Calculated properties

Formula, Space group, Case, Theory, Remark, Result
Ga vacancy near the interface between Al₂O₃ and As-terminated In₀.₅Ga₀.₅As(001), -, "d = 5.4 Å from interface 2 into In₀.₅Ga₀.₅As, bottom As-terminated (001) face of In₀.₅Ga₀.₅As facing Al₂O₃, 4-fold As coordination", HSE06 hybrid DFT, one site in one model; one charge is only metastable; the defect moves or rebonds away from this site; includes a wider rearrangement of the stack; not converged with the cell's size; this method missed its lab check; includes rebonding, configuration-coordinate difference ΔQ between the +1 and 0 charge states 43.7 amu^½ Å
"AlClI₂* on Al/Cu-terminated η2-CuAl(001), Miller indices in the b < c < a setting", -, -, rev-vdW-DF2, -, "change in zero-point vibrational energy (ZPVE) upon adsorption 0.01 eV; q_Bader(ads) -0.41 e; adsorbate-induced work function change, one adsorbate per 1.23 nm² 0.65 eV; ω_max of the adsorbate (harmonic) 490 1/cm"
fluorine-passivated Si(100)-2×1 surface with a single F on every dimer atom, -, "Zr atom (in C8H24N4Zr; bonded to 4 N, and to 2 F of the surface) of reacted Zr(NMe2)4 (split into C4H12F2N2Zr (with F2 from the slab, with no bond to the surface) and 2 × C2H6N (on Si)), at a coverage of 0.85/nm²", r2SCAN ΔSCF on r2SCAN+rVV10 geometries, not checked against measurements; other products may be lower; less sure for a transition metal in a compound, Zr 3d5/2 BE shift from Zr bonded to 4 N in gaseous Zr(NMe2)4 1.50 eV; initial-state part of the Zr 3d5/2 shift (relative to Zr bonded to 4 N in gaseous Zr(NMe2)4) 2.30 eV; final-state (screening) part of the Zr 3d5/2 shift (relative to Zr bonded to 4 N in gaseous Zr(NMe2)4) -0.80 eV
4H-SiC, P63mc, "Ge on Si's site next to a vacancy of Si, on the hexagonal site of Si and the hexagonal site of Si, net spin 3 μB at charge -1 and 2 μB at charge -2, in a metastable form at charge -2", r2SCAN meta-GGA, the spin is unsure; the pair isn't bound at some charges; such energies were too low in their lab check, "vertical luminescence energy for conduction-band electron capture, initial defect charge -1 0.25 eV; vertical excitation energy from the defect level to the CBM, initial charge state -2 0.86 eV; vertical PL energy, valence band hole captured by the defect at q = -2 1.75 eV; vertical photoionization energy for hole emission from charge state -1 2.36 eV"
monoclinic hafnium oxide, P2₁/c, "complex formed by S at the O position and Ca at the Hf position, defect charge -2, O site with CN = 3, host d(O–Hf) = 2.04–2.14 Å", r2SCAN meta-GGA, "such values missed their lab check, which had only other elements; the frozen core may make Hf's shifts 10 to 20% too large", "initial-state shift in Hf 4f core-electron binding energy (ΔCEBE) from its perfect-crystal value, for a single atom 2.7 Å from the defect center -0.49 eV; initial-state shift in Hf 4f core-electron binding energy (ΔCEBE) from its perfect-crystal value, for a single atom 2.8 Å from the defect center -0.49 eV; initial-state shift in Hf 4f core-electron binding energy (ΔCEBE) from its perfect-crystal value, for a single atom 4.0 Å from the defect center -0.28 eV"
(101̄0) face of α-quartz SiO₂ carrying 7.6 vicinal silanol groups per nm², -, "etch step (*O)Si(OH)3 + H2O(g) → *OH + Si(OH)4(g) (H2O breaking the last Si-O back bond, with a neighbouring group of the surface as the proton's relay; once the site has reacted with 2 H2O), 1.31 nm² slab model", RPBE//r2SCAN+rVV10, r2SCAN+rVV10 missed its lab check on barriers, intrinsic activation barrier (referenced to the adsorbed reactants) 2.03 eV; TS energy relative to isolated reactants 1.67 eV; activation energy of the reverse reaction starting from the adsorbed products 1.83 eV
Au interstitial in a-Ta₄₀W₃₅Si₂₅, -, "initially placed in the largest voids and relaxed, averaged over sites", r2SCAN meta-GGA, a learned potential made the glass, "Bader effective charge of Au at its stable site, positive for electron loss -1.51 e; atoms-in-molecules (AIM) volume of Au at its stable site 20.2 Å³; Au magmom, relaxed site 0 Bohr magnetons; distance from Au to its nearest neighbor at rest 2.40 angstrom"
one Mn atom dissolved in the fluorosilicate dielectric (SiOF) with 7% F, -, "in the 0 charge state, mean over the most stable site of each cell", r2SCAN meta-GGA, the glass is a bond-switching model, net Bader charge of Mn 1.25 e; net magnetic moment (spin) 5 Bohr magnetons
gaseous CrCpF, -, name: (cyclopentadienyl)fluorochromium, binary-encounter-Bethe (BEB) theory on Hartree-Fock orbitals with an ωB97M-V threshold, not checked against measurements, total electron impact ionisation cross-section at 8 eV 0.0642 Å²; total electron impact ionisation cross-section at 10 eV 0.408 Å²; total electron impact ionisation cross-section at 12 eV 1.07 Å²; total electron impact ionisation cross-section at 15 eV 2.05 Å²; total electron impact ionisation cross-section at 20 eV 4.73 Å²; total electron impact ionisation cross-section at 30 eV 9.06 Å²
polar orthorhombic (Pca21) HfO2 with In on 6.25% of the cation sites and compensating vacancies on 1.56% of the O sites, -, "clamped to the polar phase's (001) plane at 0% biaxial strain, in its own lowest orientation, one quasi-random Hf30In2O63 cell", r2SCAN+rVV10, not checked against measurements, ΔE relative to the polar Pca2_1 film 0.0 meV per formula unit
clean Rh(111) surface, -, "surface Rh atom (bonded to 9 Rh, and to Ti of the adsorbate; level with the adsorbate-free surface's top heavy atom) beside intact adsorbed Ti(OMe)4, at a coverage of 1.01/nm²", PBEsol ΔSCF on r2SCAN+rVV10 geometries, "its lab check passed, but had no case like this", "Rh 3d5/2 BE (vs. EF, one-point calibration to experiment) 306.93 eV; Rh 3d5/2 BE shift from the substrate signal -0.29 eV"
O/Ir(100) with 0.9 O atoms nm⁻² adsorbed on the originally clean surface, -, "removal of one surface atom as Ir(g), A = 1.18 nm² per surface cell", RPBE//r2SCAN+rVV10, not checked against measurements; an upper bound, "E_removal (easiest site found, any ligands from the surface) 7.27 eV"